In₃BiO₇ (Cmcm, #63) by BLYP -> DOS within ~0.4 eV of E_F 0.209 states/eV per atom